gas-phase abstraction from TiBr4 by CH3 to form TiBr3 and CH3Br
functional: ωB97X-D3(BJ)
Hirshfeld charge of Ti in the first product: 0.40 e
r(C–Br) for the bond formed in the second product: 1.93 angstrom
Mayer bond order of the new C-Br bond in the second product: 1.00
q_Hirshfeld(C) in product 2: -0.10 e